Task: estimate the r2SCAN result for V migration by the vacancy mechanism in RhAl (Pm-3m) (on Rh's site, paired with a vacancy of Rh).
Answer: Bader atomic charge of vanadium in the transition-state configuration 0.28 e, V magnetic moment at the saddle point 2.18 Bohr magnetons, relaxation volume at the saddle point 4.9 Å^3, shortest V-Al interatomic distance at the saddle point 2.50 Å and shortest V-Rh interatomic distance at the saddle point 2.92 Å

Q: What does r2SCAN give for a substitutional vanadium impurity at the Ti site in titanium(IV) carbide (Fm-3m)?
A: The Bader charge on V is 1.66 e, the magnetic moment on the V atom is 0 Bohr magnetons, the relaxation volume is -2.9 Å^3 and the minimum V-C distance is 2.13 Å.

Task: estimate the r2SCAN result for interstitial V in Ti3SiC2 (P63/mmc).
Answer: Bader charge on V 0.21 e, magnetic moment on the V atom 1.29 Bohr magnetons, relaxation volume 12.5 Å^3, minimum V-Si distance 2.31 Å and minimum V-Ti distance 2.50 Å